Simulation summary

When Sr3Tl (P4/mmm) is calculated with HSE12s, the bulk elastic modulus is 17 GPa.

When monoclinic SnZrPb2O6 (Pm, no. 6) (+1.5% (001) biaxial strain) is calculated with SevenNet-l3i5 (machine-learned potential), the V/N is 15 Å³/atom.

When cubic Au7Ge (Fm-3m, no. 225) is calculated with OFR2, the E_f is 0.1 eV/atom.

When triclinic Cd6PbZn3S2Te8 (P1, no. 1) is calculated with r²SCAN, the V/N is 32 Å³/atom.

When monoclinic Lu3Ca3As2PS3 (Cm, no. 8) is calculated with PET-MAD-S 1.6 (machine-learned potential), the VRH shear modulus G is 49.05 GPa, the modulus of elasticity (Hill average) is 118.8 GPa, the Poisson's ratio (Voigt–Reuss–Hill average) is 0.210, the polycrystalline longitudinal sound velocity is 4.896 km/s, the polycrystalline shear wave velocity is 2.965 km/s and the elastic-constant Debye temperature TD is 343.7 K.

When tetragonal TiHfGe (P4/nmm, no. 129) (+3% (110) biaxial strain) is calculated with DFT-LDA, the theoretical Eg is 0.0 eV.

When Fe4TiSi3 (P4/mmm) is calculated with PBEsol+DMFT, the highest long-lived on-site d-electron moment in the paramagnetic (PM) phase is 0.042 μB, the maximum short-time (τ = 0) d-shell moment is 1.587 μB and the quasiparticle mass renormalization is 1.309.

We ran r²SCAN on tetragonal Ag4Cu4Ir (I4/mmm, no. 139) and found that its density ρ is 11.27 g cm⁻³, its average nearest-neighbour interatomic distance is 2.600 Å, its lattice constant a is 7.987 Å, its c is 4.053 Å and its mean distance d_avg of the 12 nearest atoms from the Ir site is 2.771 Å.